Simulation summary

transition-state theory on r²SCAN+rVV10 (no better than guessing on published processes) predicts that the initial uptake of RuO4 after the inhibitor 2,2,6,6-tetramethyl-3,5-heptanedione (enol) (100 Pa; a layer with a one-molecule gap in each cell wherever it stays) on uncovered Cu(111) compared with a SiOCH surrogate, methylated amorphous SiO₂ carrying 2.8 Si-bound CH₃ and 1.4 OH per nm² (precursor pressure of 10 Pa) (remark: this method missed its lab check on sticking probabilities; first steps on ideal surfaces, not a film's selectivity; one patch of a glass that a learned potential made; the slab may have a lower form; this approach missed its lab check on selectivity; uptake on Cu(111) may be too high; uptake on SiOCH may be too low) has a log10 of the uptake rate on Cu(111) over that on SiOCH (150 °C) of 13.2, a log10 of the uptake rate on Cu(111) over that on SiOCH (250 °C) of 11.5 and a log10 of the uptake rate on Cu(111) over that on SiOCH (350 °C) of 10.2.